First-principles data

formula  system  functional  remark  solute contribution to the specific grain boundary resistance [fΩ m²]  AR [fΩ m²]  mean electron reflectance [%]  G/A (Landauer) [×10¹⁵ S/m²]
Ru at the Σ17 (530)[001] symmetric tilt grain boundary in bcc Mo  substituting for Mo, 1.15 solute atoms per nm²  PBEsol + Landauer transport  the same calculation in r2SCAN missed its lab check on pure metals' clean boundaries; may not be converged  -0.044  0.767  48.7  0.6346
sulfur at the Σ13 (510) symmetric tilt boundary about the [001] axis in fcc copper  sitting substitutionally on Cu positions, solute excess counted as 1.02 solute atoms per nm²  PBEsol + Landauer transport  the same calculation in r2SCAN missed its lab check on pure metals' clean boundaries; may not be converged  0.119  0.230  20.7  0.8983
Sc at the (10-11)[1-210] symmetric tilt grain boundary in hcp Ru  sitting substitutionally on Ru positions, solute excess counted as 7.6 solute atoms per nm²  PBEsol + Landauer transport  the same calculation in r2SCAN missed its lab check on pure metals' clean boundaries; may not be converged  0.679  0.963  60.9  0.6323